Simulation summary

Formula; Space group; System; Theory; Remark; Defect formation energy [eV]
rhombohedral ZnAg2La; R-3m, no. 166; neutral zinc-site vacancy (VZn), vs. pure elements, 32 atoms/cell; HSE06; doubtful: it includes the strain energy of another functional's geometry; 1.07
Ti2SiAsTe2; -; neutral silicon-site vacancy (VSi) in a sheet, vs. pure elements, 24 atoms/cell; PET-OMAD-S (machine-learned potential); -; 0.88
monoclinic Al2Sc3YN6; C2/m, no. 12; neutral antisite aluminum on the scandium sublattice (AlSc) (site 2 of 2), vs. pure elements, 36 atoms/cell; MACE-MPA-0 (machine-learned potential); -; 1.98
tetragonal FeMo4Ta5; P4/mmm, no. 123; neutral antisite tantalum on the iron sublattice (TaFe), vs. pure elements, 40 atoms/cell; r2SCAN; -; 0.42
triclinic In3Rh2La3; P-1, no. 2; neutral lanthanum-site vacancy (VLa) (14-fold site), vs. pure elements, 32 atoms/cell; vdW-DF2; doubtful: it includes the strain energy of another functional's geometry; 1.04
tetragonal Au6Mg; P4/mmm, no. 123; neutral magnesium-site vacancy (VMg), Mg-rich limit, 28-atom supercell; PBEsol; -; 2.07
tetragonal Pt4Sc5Mg; P4/mmm, no. 123; neutral antisite magnesium on the scandium sublattice (MgSc) (site 1 of 3), vs. pure elements, 40 atoms/cell; r2SCAN; -; 0.64
Ni6CuGe; P-6m2; neutral Ni vacancy (site 1 of 2), 24-atom cell, from the pure elements; PET-OMat-S (machine-learned potential); -; 1.16
hexagonal ordered W0.75Mo0.25S0.5Se1.5; P-6m2, no. 187; neutral selenium-site vacancy (VSe) (site 2 of 3), vs. pure elements, 36 atoms/cell; rVV10; -; 2.81
Zr3MoRu2Si3; Cm; neutral Si-on-Ru antisite, 27-atom cell, from the pure elements; vdW-DF; doubtful: it includes the strain energy of another functional's geometry; 1.92
monoclinic ordered GaAs0.4Sb0.6; Cm, no. 8; neutral gallium-site vacancy (VGa) (site 3 of 5), vs. pure elements, 30 atoms/cell; r2SCAN; doubtful; 2.86
monoclinic ordered Y3Sc0.5Al0.5N4; P2/m, no. 10; neutral antisite scandium on the yttrium sublattice (ScY) (site 4 of 4), vs. pure elements, 32 atoms/cell; PET-OMAD-S+D3(BJ) (machine-learned potential); -; -0.16